Computed values

When SnAu4La2Sb (P-3m1, no. 164) is calculated with r²SCAN, the electrons per atom (filled shells, La 5d) is 2.2, the band centre from the Fermi level (filled shells, La 5d) is -2.75 eV, the electrons per atom (filled shells, La 4f) is 0.2, the band centre from the Fermi level (filled shells, La 4f) is -2.36 eV, the electrons per atom (filled shells, Au 5d) is 9.6 and the band centre from the Fermi level (filled shells, Au 5d) is -4.62 eV.
We ran r²SCAN on TiHfSr2O6 (Fm-3m, no. 225) and found that its electrons per atom (filled shells, Hf 5d) is 1.8, its band centre from the valence band top (filled shells, Hf 5d) is -3.18 eV, its electrons per atom (filled shells, Ti 3d) is 2.0, its band centre from the valence band top (filled shells, Ti 3d) is -3.25 eV, its electrons per atom (filled shells, O 2p) is 5.1 and its band centre from the valence band top (filled shells, O 2p) is -2.11 eV.
When Al3CuLa4 (P4/mmm, no. 123) is calculated with r²SCAN, the electrons per atom (filled shells, La 5d) is 2.3, the band centre from the Fermi level (filled shells, La 5d) is -1.75 eV, the electrons per atom (filled shells, La 4f) is 0.2, the band centre from the Fermi level (filled shells, La 4f) is -1.06 eV, the electrons per atom (filled shells, Cu 3d) is 9.7 and the band centre from the Fermi level (filled shells, Cu 3d) is -2.87 eV.
When Ba6Bi2IBr3 (C2/m) is calculated with r²SCAN+rVV10, the electrons per atom (filled shells, Ba 5p) is 5.9, the band centre from the Fermi level (filled shells, Ba 5p) is -14.95 eV, the electrons per atom (filled shells, Bi 6s) is 1.8, the band centre from the Fermi level (filled shells, Bi 6s) is -10.43 eV, the electrons per atom (filled shells, Bi 6p) is 5.0 and the band centre from the Fermi level (filled shells, Bi 6p) is -1.96 eV.
When Ta2In3Cu3S8 (C2, no. 5) is calculated with r²SCAN, the electrons per atom (filled shells, Cu 3d) is 9.6, the band centre from the valence band top (filled shells, Cu 3d) is -2.05 eV, the electrons per atom (filled shells, In 5s) is 1.9, the band centre from the valence band top (filled shells, In 5s) is -2.83 eV, the electrons per atom (filled shells, In 5p) is 0.9 and the electrons per atom (filled shells, Ta 5d) is 3.8.
When InAgTeS (I2_12_12_1, no. 24) is calculated with r²SCAN+rVV10, the electrons per atom (filled shells, Ag 4d) is 9.9, the band centre from the valence band top (filled shells, Ag 4d) is -3.37 eV, the electrons per atom (filled shells, In 5s) is 1.0, the band centre from the valence band top (filled shells, In 5s) is -6.25 eV, the electrons per atom (filled shells, In 5p) is 1.6 and the electrons per atom (filled shells, Te 5s) is 1.7.
When SrLa5In4 (P4/mmm) is calculated with r²SCAN, the electrons per atom (filled shells, La 5d) is 2.2, the band centre from the Fermi level (filled shells, La 5d) is -1.48 eV, the electrons per atom (filled shells, La 4f) is 0.1, the band centre from the Fermi level (filled shells, La 4f) is -0.93 eV, the electrons per atom (filled shells, In 5s) is 1.2 and the band centre from the Fermi level (filled shells, In 5s) is -5.37 eV.
When Hf3NiPt2GaAl2 (Amm2) is calculated with r²SCAN, the electrons per atom (filled shells, Hf 5d) is 3.0, the band centre from the Fermi level (filled shells, Hf 5d) is -3.09 eV, the electrons per atom (filled shells, Ni 3d) is 8.8, the band centre from the Fermi level (filled shells, Ni 3d) is -2.54 eV, the electrons per atom (filled shells, Pt 5d) is 8.8 and the band centre from the Fermi level (filled shells, Pt 5d) is -4.53 eV.